Simulation summary

With WC, we obtain for monoclinic BaSrCd4N4 (C2/m, No. 12) (remark: doubtful: it includes the strain energy of another functional's geometry) an energy of mixing from SrCd2N2 and BaCd2N2 in the P-3m1 structure of 9.745 meV/atom.